Computed values

## As1 Ca2 Mg1 P1 in No. 36
M11 results
calculated band gap: 6.48 eV

## SrCuFeB2 in I-4m2
DFT-LDA results
calculated band gap: 0.00 eV

## Ca2 O8 Sn1 Ti2 in No. 12
evGW0@r2SCAN results
calculated band gap: 5.84 eV

## Mg1 Pb2 S3 Se1 Sn1 in No. 6
BLYP results
remark: doubtful: this method may have relaxed the cell to another structure than the given one
calculated band gap: 0.72 eV

## ordered CrSn1.5Ge0.5 in No. 38
DFT-LDA results
calculated band gap: 0.00 eV

## Ba3 O7 Sr4 in No. 71
optB88-vdW results
calculated band gap: 2.49 eV

## Mg5 O6 Zn1 in No. 187, +2% biaxial strain parallel to (11-20), zero out-of-plane strain
DD-r2SCANH results
calculated band gap: 5.77 eV

## Cd1 In2 Pd9 in No. 164
MS-B86bl results
calculated band gap: 0.00 eV

## La1 Pd2 Si1 in No. 166
DFT (PBEsol) results
calculated band gap: 0.00 eV

## SrCd2Ge2 in I4/mmm
PBEsol+D3 results
calculated band gap: 0.00 eV

## Co5 Fe1 in No. 189
HISS results
remark: doubtful: the cell isn't fully relaxed
calculated band gap: 0.00 eV

## B2 Ni2 Ta1 in No. 139, fixed HfNi2B2 cell
rVV10 results
calculated band gap: 0.00 eV

## Au2 Ca1 Sb2 Sr1 in No. 8
hybrid DFT (HSE06) results
calculated band gap: 0.00 eV

## Cu6 S4 Se4 Sn1 W1 in No. 44
B3LYP+SOC results
calculated band gap: 1.52 eV

## Ti2HfGa5 in I4mm, on the lattice of Sc2HfGa5
DFT (PBEsol) results
calculated band gap: 0.00 eV

## cubic germanium monotelluride in No. 225
GW (G₀W₀@r2SCAN) results
calculated band gap: 0.53 eV
measured: GeTe (R3m): optical gap = 0.8 eV (crystalline, approximate absorption edge, probably Burstein-shifted above the true gap)

## Be2 Mg2 Se3 Te1 in No. 160
DFT (r2SCAN) results
calculated band gap: 1.72 eV

## Au1 Ru2 Sc3 in No. 123
vdW-DF2 results
calculated band gap: 0.00 eV

## O3 Pt1 Si1 in No. 12
hybrid DFT (HSE06) results
calculated band gap: 2.83 eV

## S5 Te2 Zn7 in No. 160
HLE16 results
calculated band gap: 1.52 eV

## Ir1 Sn1 Te4 in No. 12
hybrid DFT (HSE06) results
calculated band gap: 0.00 eV

## Cd1 Hg1 S1 Se3 Zn2 in No. 8
DD-RSH-CAM results
calculated band gap: 1.65 eV

## Ge1 Ni5 in No. 2
DFT (PBEsol) results
calculated band gap: 0.00 eV

## ordered Mg0.5Zn0.5O in No. 123
DD-r2SCANH results
calculated band gap: 4.52 eV
measured: Mg0.5Zn0.5O (alloy): band gap = 4.5 eV (film, metastable solid solution)